First-principles data

PdAg2F5 [No. 2], neutral Ag monovacancy (V_Ag), 32-atom supercell, referenced to the pure elements
functional: DFT-LDA
remark: doubtful: it includes the strain energy of another functional's geometry
formation enthalpy: 0.36 eV

La2Pt3HfGe4 [P-4m2], Al substituting for Pt (4-fold site), 16.7% Al
functional: SG4
average DOS within approximately ±0.4 eV of the Fermi level: 0.449 states/eV per atom

BaSrCaRuO6 [No. 216]
functional: HSE
remark: not the ground state
E_f: -2.12 eV atom⁻¹

Ta3WCu4Al4 [No. 8], Zr-for-Ta substitution (Zr_Ta) (next to 5 Al, 7 Cu, 3 Ta and 1 W), doped with 11.1% zirconium
functional: optB88-vdW
remark: doubtful: the average over energy may be far from the value at the Fermi level itself, and can even change the other way
average DOS within approximately ±0.4 eV of the Fermi level: 0.477 states/eV per atom

Ta5Nb3C4 [Cm], W substituting for Nb (site 1 of 3), 11.1% W
functional: r²SCAN
a-axis lattice constant: 11.26 Å
cell length b: 3.115 Å
c lattice constant: 10.79 Å
⟨dNN⟩ (dopant site, 3-fold coordination): 2.141 Å
change in cell volume per atom: -0.553 %

MnIr5Sn6 [No. 162], middle one of the dopant pairs
functional: MS2
remark: doubtful: it includes the strain energy of another functional's geometry
pair interaction energy E_int (negative values indicate attraction): -0.276 eV

BaMgAu [No. 187]
functional: HISS
average DOS within approximately ±0.4 eV of the Fermi level: 0.645 states/eV per atom

Hf2TiS4Se2, neutral Se-on-S antisite (next to 2 Hf and 1 Ti) in a sheet, 27-atom cell
functional: TPSS
valence band maximum below the vacuum level: 5.82 eV

(10-11)-oriented V2S3 surface [No. 167], 4.6 Å thin film
functional: GGA-PBEsol
average DOS within approximately ±0.2 eV of the Fermi level: 0.499 states/eV per atom
degree of spin polarisation around EF: -29.17 %
maximum spin magnetic moment on a single atom: 0.915 Bohr magnetons

Ir3Cu [No. 123], Rh-for-Ir substitution (Rh_Ir) (next to 12 Ir), doped with 16.7% rhodium
functional: r²SCAN
average DOS within approximately ±0.4 eV of the Fermi level: 0.879 states/eV per atom

(001)-oriented Ta2Mo surface [No. 129], 9.8 Å thin film
functional: GGA-PBEsol
work function Φ: 4.26 eV

ScHfP2 [No. 141], Y-for-Hf substitution (Y_Hf), 1/8 substitution
functional: GGA-PBEsol
average DOS within approximately ±0.4 eV of the Fermi level: 0.300 states/eV per atom

Co3Pt2Cu3 [Pmmm]
functional: r²SCAN
average DOS within approximately ±0.4 eV of the Fermi level: 0.537 states/eV per atom
degree of spin polarisation around EF: -56.50 %
maximum spin magnetic moment on a single atom: 2.080 Bohr magnetons

Ca2PtSi [No. 160]
functional: BEEF-vdW
average DOS within approximately ±0.4 eV of the Fermi level: 0.685 states/eV per atom

ω-Ti
functional: HSE
average DOS within approximately ±0.2 eV of the Fermi level: 0.476 states/eV per atom
⟨vF⟩: 2.442 10⁵ m/s

TiCrAs [No. 189], P-for-As substitution (P_As) (next to 6 Cr and 3 Ti), 1/9 substitution
functional: GGA-PBEsol
a-axis lattice constant: 6.531 Å
c lattice constant: 3.279 Å
⟨dNN⟩ (dopant site, 9-fold coordination): 2.378 Å
change in cell volume per atom: -1.107 %

MgCd2Sc3Ta3 [Fmm2]
functional: PET-OMat-S (machine-learned potential)
G_Hill: 30.01 GPa
polycrystalline Young's modulus (Hill): 80.16 GPa
largest normal-mode wavenumber at the simulation cell's Brillouin-zone center: 251.9 cm⁻¹
ΔH_mix relative to MgScTa (I4mm) and CdScTa (I4mm): -13.71 meV per atom
Voigt-Reuss-Hill Poisson ratio ν_VRH: 0.336
aggregate compressional wave velocity VP: 3.813 km/s

(10-10)-oriented GaF3 surface [No. 167], 7.2 Å thin film
functional: GGA-PBEsol
calculated band gap: 4.15 eV
lab value: bulk GaF3 (R-3c): band gap = 9.8 eV

MoRu3 [No. 194]
functional: GGA-PBEsol
average DOS within approximately ±0.4 eV of the Fermi level: 0.963 states/eV per atom
G_Hill: 181.4 GPa
polycrystalline Young's modulus (Hill): 459.6 GPa
elastic tensor component C11: 553.0 GPa
elastic tensor component C12: 219.5 GPa
elastic tensor component C13: 195.4 GPa

Hf2ZrS4Te2 [No. 156], neutral Zr monovacancy (V_Zr), 36-atom supercell, referenced to the pure elements
functional: optB88-vdW
remark: doubtful: it includes the strain energy of another functional's geometry
formation enthalpy: 4.87 eV

RuIr2Si2 [No. 164]
functional: HSE
average DOS within approximately ±0.4 eV of the Fermi level: 0.351 states/eV per atom

K2PdNiH6 [P-3m1]
functional: HSE
remark: doubtful: it includes the strain energy of another functional's geometry
E_f: -0.25 eV atom⁻¹

(100)-oriented BaPdSiGe2 surface [No. 107], 6.8 Å thin film
functional: HSE
work function Φ: 3.63 eV

AuSn [Pnma], (100) surface, 17.3 Å film
functional: r²SCAN
avg. NN distance rNN: 2.792 Å
film thickness t from the outermost nuclear positions: 15.28 Å
minimum distance between any two atoms: 2.767 Å